{"formula": "Li2MgO2", "sg": "P-3m1", "case": "ion: Li, by: vacancy", "xc": "the learned potential PET-MAD (on structures that it relaxed and DFT didn't)", "Li vacancy migration barrier from a machine-learned potential [eV]": 0.28}
{"formula": "Li2UO4 (lithium uranate)", "sg": "Pbam", "case": "ion: Li, by: vacancy", "xc": "the learned potential PET-OMat (on structures that it relaxed and DFT didn't)", "Li vacancy migration barrier from a machine-learned potential [eV]": 0.17, "activation energy for lithium migration in all three dimensions by the vacancy mechanism, from a machine-learned interatomic potential [eV]": 0.65}
{"formula": "Li2CaSiO4 (lithium calcium silicate)", "sg": "I-42m", "case": "ion: Li, by: vacancy", "xc": "the learned potential PET-MAD (on structures that it relaxed and DFT didn't)", "Li vacancy migration barrier from a machine-learned potential [eV]": 0.92, "activation energy for lithium migration in all three dimensions by the vacancy mechanism, from a machine-learned interatomic potential [eV]": 2.08}
{"formula": "Li6Zn4O7", "sg": "R3", "case": "ion: Li, by: vacancy", "xc": "the learned potential PET-MAD (on structures that it relaxed and DFT didn't)", "Li vacancy migration barrier from a machine-learned potential [eV]": 0.58, "activation energy for lithium migration in all three dimensions by the vacancy mechanism, from a machine-learned interatomic potential [eV]": 0.59}
{"formula": "Li3FeSiO5", "sg": "C2", "case": "ion: Li, by: vacancy", "xc": "the learned potential PET-OMat (on structures that it relaxed and DFT didn't)", "Li vacancy migration barrier from a machine-learned potential [eV]": 0.74, "activation energy for lithium migration in all three dimensions by the vacancy mechanism, from a machine-learned interatomic potential [eV]": 0.87}
{"formula": "Li5CuS3", "sg": "I-4m2", "case": "ion: Li, by: vacancy", "xc": "the learned potential PET-MAD (on structures that it relaxed and DFT didn't)", "Li vacancy migration barrier from a machine-learned potential [eV]": 0.35, "activation energy for lithium migration in all three dimensions by the vacancy mechanism, from a machine-learned interatomic potential [eV]": 0.50}